Calculated properties

Crystal  Space group  Functional  Remark  Result
BaCaSbH  No. 186  LAK  -  theoretical lowest direct band-gap energy E_dir 1.938 eV
Cd2Gd  No. 227  rSCAN  doubtful: it includes the strain energy of another functional's geometry  ΔH_f -0.31 eV atom⁻¹
BiAsS4  I-4  DFT (PBEsol)  -  ΔH_f -0.06 eV atom⁻¹
VFe  No. 74  DFT (PBEsol)  -  ΔH_f -0.13 eV atom⁻¹